Computed values

Crystal  Symmetry  Theory  Result
SrLiSn  P-6m2  HSE03  calculated band gap 0.0 eV
CdMg₅S₆  P3m1  DFT-r2SCAN  elastic constant C33 102.7 GPa; elastic constant C44 17.70 GPa; Poisson's ratio (Hill average) 0.349; longitudinal speed of sound in a polycrystal 5.867 km/s; transverse speed of sound in a polycrystal 2.829 km/s; elastic Debye temperature 332.6 K